wurtzite AlN [P63mc], Cd on Al's site, charge -1 | PBEsol (remark: from a small supercell, whose images affect the defect strongly) | Cd self-force constant along the softest principal axis: 13.1 eV/Å² | on-site force constant of Cd along the intermediate principal axis: 13.4 eV/Å² | Cd self-force constant along the stiffest principal axis: 13.4 eV/Å²
one In atom on free-standing monolayer h-BN with a Stone-Wales defect, where it lands from below | r²SCAN+rVV10 (remark: this method missed its lab check; the atom heals the defect) | vertical displacement from the sheet midplane, upward positive: -3.00 Å
O vacancy (V_O) in an MIM stack of amorphous Al<sub>2</sub>O<sub>3</sub> with W(110) electrodes, 1.4 Å from the electrode's outer plane at interface 1, at a site bonded to 1 Al + 3 W, 8.8×10¹³ per cm² | HSE06 (remark: one site in one model; another form of the defect shifts it differently; only its sign was checked against measurements) | shift in electron barrier height (positive if the EWF increases): -0.35 eV
initially unpassivated ruthenium (0001) surface with hydrogen adsorbed to an areal density of 15.9 atoms/nm², reaction 1/2 H2(g) → H(surface), 0.76 nm² cell | r²SCAN+rVV10 (remark: this method missed its lab check) | ΔE<sub>r</sub> averaged over coverage from 0 to this value: -0.66 eV | average reaction energy from 11.9 per nm² to this coverage: -0.62 eV
the reaction RhCp(CO)2* → RhCp(CO)* + CO* on Rh(111) precovered with 5.1 H per nm², 1.57 nm² cell | rev-vdW-DF2 (remark: this method missed its lab check on clean surfaces' barriers) | transition-state energy relative to the adsorbed reactant: 0.08 eV | TS energy vs. gas-phase reactant: -3.05 eV | transition-state energy relative to that on the clean surface, both referenced to the gas phase: 0.08 eV
ZrF<sub>4</sub>⁻ formation by DEA to ZrF<sub>4</sub>·THF with loss of THF in the gas phase, thf: tetrahydrofuran | r²SCAN-D4//ωB97X-D3(BJ) (remark: not checked against measurements) | thermochemical threshold at 0 K: 0.39 eV
gas-phase electron-impact dissociative ionization e + AlBr<sub>2</sub> → AlBr⁺ + Br + 2e | PBE0-D3(BJ)//ωB97X-D3(BJ) (remark: not checked against measurements) | thermochemical threshold at 0 K: 11.44 eV
an O vacancy with added S near the interface of amorphous Al2O3 on amorphous In3GaZn2O8, 0.4 Å into the amorphous In3GaZn2O8 from interface 1 | r2SCAN (remark: one site in one model; a lower structure may be missing; not checked against measurements) | binding energy of S relative to a free S atom (positive if bound), Fermi level at the CBM of amorphous In<sub>3</sub>GaZn<sub>2</sub>O<sub>8</sub>: 2.56 eV
gaseous CH2NMe2, name: dimethylaminomethyl radical | CCSD(T)//ωB97X-D3(BJ) | adiabatic ionisation energy: 5.46 eV
HfSiO<sub>4</sub> in non-crystalline form, reaction Si-O + H2 → Si-H + H-O of one molecule with one Si-O bond, at one 1.61 Å bond picked as typical, with the attacked Si bonded to 4 O, and the leaving O to 2 Si at an angle of 136° to the bond | PBE0-D3(BJ) on r²SCAN+rVV10 geometries (remark: not checked against measurements; a learned potential made the glass; the search is unsure in glasses with a metal) | ΔE(free molecule + empty glass → pre-reaction complex): -0.08 eV
a bilayer of α-In2Se3 (fourfold side up) on α-In2Se3 (fourfold side down) in AbBcA BaCcB stacking, under a vertical pressure of 0.5 GPa, sites lettered from the bottom, anions in capitals | rev-vdW-DF2 with spin-orbit coupling (remark: not checked against measurements; a layer's own planes slip at some shifts, so it may keep its form only by symmetry) | VB maximum position w.r.t. the vacuum above the slab (at 0.38 of the Γ→K segment): -5.160 eV | VBM weight on layer 1 from the bottom: 51 % | VBM weight on layer 2 from the bottom: 49 % | zone-center conduction-band minimum (CBM) measured from the upper-surface vacuum level: -4.743 eV | wavefunction weight on layer 1 from the bottom at the conduction band edge E<sub>c</sub>: 48 % | wavefunction weight on layer 2 from the bottom at the conduction band edge E<sub>c</sub>: 52 %
reaction NiCp(NO)(g) + AlH(CH3)2(g) → NiAl(s) + CpH(g) + HCN(g) + CO(g) + 5/2 H2(g) | r²SCAN+rVV10//rev-vdW-DF2 (remark: this method missed its lab check, putting depositions too far uphill) | ΔE<sub>el</sub> for the reaction: -0.27 eV | free energy change of the reaction at 200 °C, 1 bar of each gas: -2.68 eV | free energy change of the reaction at 300 °C, 1 bar of each gas: -3.10 eV | free energy change of the reaction at 400 °C, 1 bar of each gas: -3.52 eV
Ga-Zn-O in the amorphous phase (Ga:Zn at. ratio 5:1), Ga atom (bonded to 4 O; 2.66 Å from the defect) at interstitial H (charge -1; as a hydroxyl; nearest metals Ga at 2.3 Å, Zn at 2.4 Å, Ga at 2.5 Å, Ga at 2.6 Å and Ga at 2.7 Å) | r2SCAN (remark: such values missed their lab check; a learned potential made the glass; metals trap two of the electrons, and in HSE06 such forms are almost never as stable as charge +1; includes a lasting rearrangement of the glass; the sign means little, as η is near 1) | ⁷¹Ga quadrupole coupling C_Q (eQV_zz/h): 9.3 MHz | η (EFG): 0.94
reaction Mo((CH3)3CN)(NH3)* → Mo((CH3)3CN)* + NH3* on Mo/N-terminated β-Mo2N(001) | rev-vdW-DF2 (remark: this method puts whole depositions too far uphill; the program warned about an electronic state) | energy of reaction with all species adsorbed separately: -0.07 eV
SiCl<sub>3</sub>N(CH<sub>3</sub>)<sub>2</sub> on Si-terminated tetragonal WSi<sub>2</sub>(112) | RPBE//rev-vdW-DF2 (remark: the same calculation in rev-vdW-DF2 missed its lab check) | ΔE<sub>ads</sub> (negative for stable adsorption): 0.37 eV | formation energy, gas references CH<sub>4</sub>, NH<sub>3</sub>, SiH<sub>4</sub>, HCl and H<sub>2</sub>: 0.18 eV
the gas-phase reaction Ge(SMe)4 → Ge(SMe)3 + SMe | a collision-limit estimate on PBE0-D3(BJ) (remark: not checked against measurements) | log10 of an upper bound on the high-pressure rate constant in s⁻¹ at 200 °C: -12.5 | log10 of an upper bound on the high-pressure rate constant in s⁻¹ at 300 °C: -6.9 | log10 of an upper bound on the high-pressure rate constant in s⁻¹ at 400 °C: -2.9
the aqueous oxidation of the Ge-Si bond of Ge(SiH3)3-SiH3 (a cluster model of SiGe) by H2O2, 3 further explicit waters, etchant at 1 mol/L, one-step oxidation | PBE0-D3(BJ)/SMD//B3LYP-D4 (remark: this method missed its lab check; the change with temperature is unreliable; ωB97M-V's barriers for Ge and SiGe are far above those from measured etch rates) | log10 of the pseudo-first-order Eyring rate constant per bond in s⁻¹ at 80 °C and 1 mol/L etchant: -5.3
clean (100)-oriented TiN surface, O atom (in C3H5O2; bonded to C, and to Ti of the surface; one of 2 alike) of reacted EtCOOH (split into C3H5O2 (on Ti) and H (on Ti)), coverage 0.86 per nm² | r²SCAN on r²SCAN+rVV10 geometries (remark: other products may be lower) | ground-state partial charge on O from Bader analysis: -1.25 e | atoms-in-molecules (AIM) charge on O with the core vacancy present and its charge counted: -0.76 e | adsorbate Bader electron gain in the core-hole state (overstates charge transfer): 0.53
Ga-Zn-O in the amorphous phase (Ga:Zn at. ratio 1:2), O atom (bonded to 1 Ga and 3 Zn; to 1 Ga and 2 Zn without the defect; 3.17 Å from the defect) at an O vacancy holding one H (charge -1; as H on metal; the missing O was bonded to 2 Ga and 2 Zn; nearest metals Ga at 1.8 Å, Zn at 2.6 Å, Zn at 2.8 Å, Zn at 3.3 Å and Zn at 3.4 Å) | HSE06 on r²SCAN geometries (remark: such values missed their lab check; a learned potential made the glass; metals trap two of the electrons, and in HSE06 such forms are almost never as stable as charge +1; includes a lasting rearrangement of the glass) | C_Q(¹⁷O): 3.16 MHz
GaP [F-43m], Se on P's site at the antiphase boundary on (110), after sliding sideways from the ideal structure, charge +1 | r²SCAN (VASP) | Q<sub>Bader</sub>(Se), site nearest the fault plane: -0.6 e | distance from Se on the site closest to the fault plane to its nearest P neighbor: 2.330 Å | Se off-site displacement (site nearest the fault plane): 0.01 Å | Bader charge of Se far from the fault: -0.7 e | shortest Se–Ga bond length far from the fault: 2.528 Å | off-center displacement of Se far from the fault: 0.00 Å
clean Cu(111), C atom (in C6H6N; bonded to N and 2 C) of the adsorbed product of the step aniline → NHPh* + H* (aniline dissociates at a bond to H), coverage 1.14 per nm² | PBEsol ΔSCF on r²SCAN+rVV10 geometries (remark: its lab check passed, but had no case like this; the product may have lower forms) | C 1s core-level binding energy (CLBE, Fermi-level reference, aligned to one measured peak): 285.37 eV
InGaZnO<sub>4</sub> [#10], H at an interstitial site neighboring a substitutional Li impurity at the Zn site (H<sub>i</sub>–Li<sub>Zn</sub>), Ga and Zn ordered in rows, charge +1, spin 1/2, about C1 symmetry, nucleus: Zn with 4 O at 1.93 to 1.98 Å, 2.53 Å from the atom with the most spin | r²SCAN on HSE06 geometries | zinc-67 nuclear quadrupole coupling constant (NQCC): -6.61 MHz | spin density integrated over the atom's Voronoi cell: 0.020 electrons
In-Ga-O in the amorphous phase (In:Ga at. ratio 2:1), In atom (neighbours O at 2.09, 2.12, 2.16, 2.23 and 2.24 Å; nearest metal Ga at 3.16 Å; 4.3 Å from the defect) at an O vacancy (charge +1; the missing O was bonded to 1 In and 2 Ga; nearest metals Ga at 1.8 Å, Ga at 2.1 Å, In at 2.3 Å, In at 3.1 Å and In at 3.5 Å) | HSE06 on r²SCAN geometries (remark: a learned potential made the glass; it may ionize in a larger cell; this form is never the stable one in HSE06) | s-projected atomic spin population (PAW sphere): 0.004 electrons | p-projected spin density integrated over the atomic PAW sphere: 0.000 electrons | local d spin magnetization in the PAW sphere: 0.000 electrons
2H-MoSe<sub>2</sub>, substitutional C impurity at the Se site (C<sub>Se</sub>) | r²SCAN+rVV10 with HSE06 band edges | (0/-) thermodynamic transition level above the valence band edge: 0.82 eV | (0/-) thermodynamic transition level below the conduction band edge: 0.57 eV
fourth transition state in the aqueous cleavage of the Si-Ge bond of SiH2F-GeH3 (a cluster model of SiGe) by HF2⁻, 3 further explicit waters, etchant at 1 mol/L, associative path; at this point: 2 H transfers | ωB97M-V/SMD//B3LYP-D4 | IAO partial charge of the central Si: 1.49 e | q<sub>IAO</sub>(leaving Ge): -0.32 e
SiHCl<sub>3</sub> on Si-terminated HfSi(210) (b < c < a setting) | RPBE//rev-vdW-DF2 (remark: the same calculation in rev-vdW-DF2 missed its lab check; some starts fell apart, so it may be short-lived) | ΔE<sub>ads</sub> (negative for stable adsorption): -0.52 eV | ΔE<sub>f</sub> (vs. HCl(g), SiH<sub>4</sub>(g), H<sub>2</sub>(g)): -2.66 eV
the gas-phase dissociative ionization e⁻ + MoOS → MoO⁺ + S + 2 e⁻ | PBE0-D3(BJ)//ωB97X-D3(BJ) (remark: not checked against measurements; a ground state's spin is unsure) | thermochemical threshold at 0 K: 12.31 eV
periclase (MgO), H at an interstitial site (H<sub>i</sub>), charge 0, spin 1/2, about Td symmetry, nucleus: Mg with 1 H at 1.87 Å and 6 O at 2.08 to 2.19 Å, 1.87 Å from the atom with the most spin, mean of 4 alike | PBEsol on HSE06 geometries (remark: this charge is never the stable one; the isotropic part lacks core polarization) | A<sub>iso</sub>(²⁵Mg): 0.12 MHz | ²⁵Mg axial hyperfine parameter b (A∥ = a + 2b): -0.67 MHz
defect complex of Mg_Ga and H near the interface of amorphous Al<sub>2</sub>O<sub>3</sub> on amorphous InGaZnO<sub>4</sub>, 2.3 Å into the amorphous InGaZnO4 from interface 1 | TASK (remark: one site in one model; shallow levels aren't counted) | q for E<sub>VBM</sub> ≤ E<sub>F</sub> ≤ E<sub>CBM</sub> in a-InGaZnO<sub>4</sub>: 0.00 e
diamond cubic Si, Al at an interstitial site (Al<sub>i</sub>), charge +1, Td symmetry, atom: the defect's Al, with 10 Si as neighbours | PBEsol at r²SCAN's lattice | highest local vibrational mode (LVM) frequency with only this atom allowed to move (64-site supercell, single-k-point sampling): 281 1/cm
phosphosilicate glass (PSG) with P:Si = 1:8 (Si<sub>32</sub>P<sub>4</sub>O<sub>74</sub> model), one CO2 molecule, at one cell's bottleneck, centred 2.02 Å from the nearest atom of the undisturbed glass, closest contact C to O 2.46 Å | PBE0-D3(BJ) on r²SCAN+rVV10 geometries (remark: not checked against measurements; the glass is a bond-switching model; bonds of the glass change; what the saddle joins is unconfirmed; the barrier is only a lower bound for its path) | overall permeation barrier along the optimal minimum-energy path (MEP) through the glass, referenced to the isolated gas species: 1.10 eV | migration barrier from the lowest-energy site to the highest saddle point on the most favorable path through the glass: 1.56 eV
MoOCl<sub>2</sub> adspecies on the Si termination of Mo<sub>3</sub>Si(110) | detailed balance with unit sticking on rev-vdW-DF2 (remark: this method missed its lab check on binding energies; some starts fell apart, so it may be short-lived) | log10 of the rate constant for desorption in s⁻¹ at 200 °C: -21.4 | log10 of the rate constant for desorption in s⁻¹ at 300 °C: -14.4 | log10 of the rate constant for desorption in s⁻¹ at 400 °C: -9.5